Simulation summary

[ωB97M-V//ωB97X-D3(BJ)] gas-phase ion-pair formation e⁻ + Ta(iPr)F4 → Ta(iPr)F3⁺ (rearranged) + F⁻ + e⁻ (remark: not checked against measurements): thermochemical reaction threshold ΔE(0 K) = 9.39 eV
[r²SCAN+rVV10] clean Cu(111) surface, reaction PhNMe2 → C8H10N* + H* (by C-H scission; PhNMe2 = N,N-dimethylaniline), 0.88 nm² supercell (remark: this method missed its lab check on barriers): energy barrier with respect to the adsorbed state = 1.17 eV, apparent activation energy relative to the separated reactants = -0.15 eV
[DFT-r2SCAN] amorphous oxide of In and Zn in the atomic ratio 1:3, O atom (bonded to 4 Zn; 3.35 Å from the defect) at an O vacancy holding one H (charge +1; as H on metal; the missing O was bonded to 1 In and 3 Zn; nearest metals Zn at 1.7 Å, In at 2.1 Å, Zn at 2.2 Å, Zn at 2.5 Å and Zn at 3.1 Å) (remark: not checked against measurements; a learned potential made the glass; without the cell's charged background, about 0.2 eV higher per unit of positive charge; with the core hole its sign may differ): O 1s BE shift (initial state only) vs. mean O BE of the defect-free film = -0.02 eV, ΔE_B(O 1s, initial state) with respect to the same site in the defect-free cell = -0.16 eV
[harmonic transition-state theory on rev-vdW-DF2] elementary step SiF₂CH₃* → CH₃* + SiF₂* over the Si termination of C49-TiSi₂(021) indexed with a < c < b (remark: this method missed its lab check on barriers): decadic logarithm of the forward rate coefficient in s⁻¹ at 200 °C = -0.1, decadic logarithm of the forward rate coefficient in s⁻¹ at 300 °C = 2.0, decadic logarithm of the forward rate coefficient in s⁻¹ at 400 °C = 3.6, log₁₀(k_−1/s⁻¹), reverse step, per site with θ = 1 for each reacting adsorbate, T = 300 °C = 1.0
[PBE0-D3(BJ)//ωB97X-D3(BJ)] gas-phase abstraction pathway from SiHCl₃ + O to SiCl₃ + OH (remark: the same calculation in ωB97M-V missed its lab check on activation energies): enthalpy of activation at 298 K (triplet pathway, from separated reactants) = -12.2 kJ mol⁻¹
[HSE06 (partly with r²SCAN force constants) + T-matrix and Boltzmann transport] zincite (ZnO), Sb_Zn defect, direction-averaged, q = +3, n_def = 1e20 cm⁻³, carrier-phonon scattering not included (remark: the same calculation in r2SCAN missed its lab check on dopants that give free carriers; the defect's scattering is probably a little low; the change in the bonds probably reaches beyond the atoms calculated): κ_L (300 K, boundary MFP 20 nm) = 7.66 W m-1 K-1, κ_L (300 K, boundary MFP 100 nm) = 12.6 W m-1 K-1, κ_L (300 K, boundary MFP 1000 nm) = 19.3 W m-1 K-1
[transition-state theory on rev-vdW-DF2//r²SCAN+rVV10] clean W(110) surface, Mo(CO)6 adsorbed on a full inhibitor layer of 1,2,4-triazole (bound by triazole → C2H3N3*; 2.7 per nm²), 1.48 nm² surface unit cell, gas-phase pressure of 10 Pa (remark: not checked against measurements; with estimated vibrations): log10 θ_eq of the intact molecule at 250 °C, neglecting reactions = -8.8
[DFT-HSE06] alpha-Al2O3 [R-3c], Si on Al's site, charge 0, spin 1/2, about C3 symmetry, nucleus: Al with 6 O at 1.80 to 1.98 Å, 3.7 Å from the atom with the most spin, mean of 3 alike (remark: this charge is never the stable one; the isotropic part lacks core polarization): smallest-magnitude principal value of the ²⁷Al hyperfine tensor = 10.4 MHz, ²⁷Al principal hyperfine constant A_ii (middle in magnitude) = 11.1 MHz, largest-magnitude principal component of A(²⁷Al) = 13.4 MHz
[transition-state theory on optB88-vdW//r²SCAN+rVV10] amorphous SiO₂ with 4.1 OH per 100 Å² of surface, reaction O-H* + HfCl4 → O-HfCl3* + HCl at a full inhibitor layer of HCOOH (bound by HCOOH + OH* → CHO2* + H2O; 4.1 per nm²), less one molecule per cell,, 1.45 nm² surface unit cell, gas-phase pressure of 10 Pa (remark: not checked against measurements; one patch of a glass that a learned potential made; the slab has a lower form; with estimated vibrations): Arrhenius E_a of the reaction from the adsorbed state at 250 °C = 0.54 eV, log10(k/s⁻¹) from the adsorbed state at 250 °C = 7.9, common logarithm of the rate coefficient for the reverse process (per second) at 250 °C = 10.2, E_a,des of the gaseous product at 250 °C (Arrhenius) = 0.34 eV, common logarithm of k_des in s⁻¹ for the volatile product at 250 °C = 12.4, log10 of the reactive sticking probability at 250 °C = -0.2
[RPBE//r²SCAN+rVV10] Si(111) with one H on each top Si atom, etch step (*Si)SiF3 + H2O(g) → *SiH + SiF3(OH)(g) (H2O breaking the last Si-Si back bond; once the site has reacted with 2 HF), 1.15 nm² surface cell (remark: r2SCAN+rVV10 missed its lab check on barriers; a lower path may exist): reaction barrier with respect to the adsorbed reactant = 1.78 eV, E_TS relative to the separated reactants = 1.80 eV, reverse barrier from the adsorbed products = 3.21 eV
[DFT-r2SCAN] amorphous Ga-Zn oxide (Ga:Zn = 1:2), Zn atom (neighbours O at 1.95, 2.01, 2.06, 2.09 and 2.30 Å; nearest metal Zn at 2.81 Å; 7.2 Å from the defect) at an O vacancy holding one H (charge 0; as H on metal; the missing O was bonded to 4 Zn; nearest metals Zn at 1.7 Å, Zn at 2.0 Å, Zn at 2.3 Å, Zn at 2.7 Å and Zn at 3.2 Å) (remark: a learned potential made the glass; it may ionize in a larger cell; this form is never the stable one in HSE06): s-like net spin within the atom's PAW radius = 0.003 electrons, p-projected spin density integrated over the atomic PAW sphere = 0.002 electrons, d spin density integrated over the atom's PAW sphere = 0.001 electrons
[DFT-HSE06] Ta₃N₅ [Cmcm], Cᵢ defect (remark: a lower state may be missing; this method missed its lab check): trap level E_t − E_v (+4/+2) = 1.84 eV, trap depth E_c − E_t (+4/+2) = 0.43 eV, trap level E_t − E_v (+2/-2) = 1.89 eV, trap depth E_c − E_t (+2/-2) = 0.38 eV
[RPBE] HfAl [Cmcm], Hf on Al's site paired with one Al vacancy (remark: the same calculation in r2SCAN missed its lab check on diffusion in compounds): a-axis diffusion barrier = 1.26 eV, diffusion activation energy Q along the a axis, defect formation plus migration, stoichiometric composition at 300 °C = 4.24 eV, c-axis migration barrier = 0.85 eV, activation enthalpy for diffusion parallel to c, ΔH_f + ΔH_m, at stoichiometry and 300 °C = 3.83 eV
[r²SCAN-D4//ωB97X-D3(BJ)] gas-phase dissociative electron attachment e⁻ + SiMe3(acac) → SiMe3⁻ + acac, acac: acetylacetonato (remark: not checked against measurements): thermochemical reaction threshold ΔE(0 K) = 3.27 eV
[transition-state theory with Eckart tunneling on ωB97M-V//ωB97X-D3(BJ)] gas-phase reaction Si(CH3)2(N(CH3)2)2 + C6H5OH → Si(CH3)2(OC6H5)(N(CH3)2) + HN(CH3)2, second reactant: a molecular model of a phenolic hydroxyl; surface modeled: an oxidised carbon mask, or a resist (remark: not checked against measurements; part of the path wasn't followed, so the barrier may be higher): log10 P_rxn (per collision, T = 100 °C, high-pressure limit) = -13.9, log10 P_rxn (per collision, T = 200 °C, high-pressure limit) = -12.6, log10 P_rxn (per collision, T = 300 °C, high-pressure limit) = -11.7, log10 P_rxn (per collision, T = 400 °C, high-pressure limit) = -11.0
[RPBE] Pd5ZnP [P4/mmm] (remark: not checked against measurements): ballistic conductance per unit area across the (001) plane = 0.523 ×10¹⁵ S/m², ballistic conductance per unit area across the (100) plane = 0.408 ×10¹⁵ S/m², ballistic conductance per unit area across the (110) plane = 0.449 ×10¹⁵ S/m², ballistic conductance per unit area across the (101) plane = 0.469 ×10¹⁵ S/m², ballistic conductance per unit area across the (111) plane = 0.471 ×10¹⁵ S/m², ⟨G/A⟩ in the ballistic limit, averaged over all plane normals = 0.476 ×10¹⁵ S/m²